Calculated properties

Q: What does PET-OMat-S (machine-learned potential) give for rhombohedral Ga₄C₃ [R3̄m] (-1.6% (0001) biaxial strain)?
A: The strain energy is 7.541 meV atom⁻¹ and the half-trace of the in-plane stress tensor (compression negative) is -6.128 GPa.

Task: estimate the LDA result for Mg2SCl2 [R-3m].
Answer: atomic volume 19.2 A^3/atom